Calculated properties

Na2Lu2B2TeO10 [P21/c, No. 14]
functional: r²SCAN+SOC
valence-band spin-splitting energy: 0.00 meV
α (VB spin splitting): 0.00 eV Å
conduction-electron spin splitting: 0.00 meV
spin-splitting strength α in the conduction band: 0.00 eV Å

C9H20LiN3O2S [P-1, No. 2]
functional: r²SCAN+SOC
valence-band spin-splitting energy: 0.00 meV
α (VB spin splitting): 0.00 eV Å
conduction-electron spin splitting: 0.00 meV
spin-splitting strength α in the conduction band: 0.00 eV Å

Zn7Sb2O12 [C2/c]
functional: r²SCAN+SOC
valence-band spin-splitting energy: 0.00 meV
α (VB spin splitting): 0.00 eV Å
conduction-electron spin splitting: 0.00 meV
spin-splitting strength α in the conduction band: 0.00 eV Å

LaZn3As3 [P63/mmc, No. 194]
functional: r²SCAN+SOC
valence-band spin-splitting energy: 0.00 meV
α (VB spin splitting): 0.00 eV Å
conduction-electron spin splitting: 0.00 meV
spin-splitting strength α in the conduction band: 0.00 eV Å

C18H18O [P21, No. 4]
functional: r²SCAN+SOC
valence-band spin-splitting energy: 0.00 meV
conduction-electron spin splitting: 0.00 meV

CaY2PtO6 [P21/c, No. 14]
functional: r²SCAN+SOC
valence-band spin-splitting energy: 0.00 meV
α (VB spin splitting): 0.00 eV Å
conduction-electron spin splitting: 0.00 meV
spin-splitting strength α in the conduction band: 0.00 eV Å

Li2SrGeO2S2 [C2]
functional: r²SCAN+SOC
valence-band spin-splitting energy: 14 meV
conduction-electron spin splitting: 0.00 meV

C16H10O10Zn2 [P-1, No. 2]
functional: r²SCAN+SOC
valence-band spin-splitting energy: 0.00 meV
α (VB spin splitting): 0.00 eV Å
conduction-electron spin splitting: 0.00 meV
spin-splitting strength α in the conduction band: 0.00 eV Å